- BN, primary knock-on boron atom, h-BN structure, bonded to 3 N, 192-atom cell, 0 K, r2SCAN+rVV10 lattice parameters, PKA direction [-0.54 -0.46 1 0.4] in four-index notation, 43° off-bond, 0.8 Å impact parameter on the B atom 5.0 Å ahead, individual trajectory, recoil energy 32.6 eV: r²SCAN molecular dynamics potential energy relative to the perfect crystal at 23.41 fs 23.07 eV, potential energy relative to the perfect crystal at 34.01 fs 24.89 eV, potential energy relative to the perfect crystal at 50.78 fs 26.34 eV, potential energy relative to the perfect crystal at 75.96 fs 23.92 eV, potential energy relative to the perfect crystal at 113.91 fs 23.03 eV, potential energy relative to the perfect crystal at 172 fs 21.24 eV
- S2W, primary knock-on tungsten atom, 2H, bonded to 6 S, 150-atom periodic cell, 0 K, lattice optimised with r2SCAN+rVV10, four-index PKA direction [-0.32 1 -0.68 -0.47], 16° from the closest bond, path 0.7 Å from the S atom lying 2.3 Å ahead, ER = 18.8 eV (single run): r²SCAN (remark: not checked against measurements) maximum potential energy along the trajectory relative to the perfect crystal 15.51 eV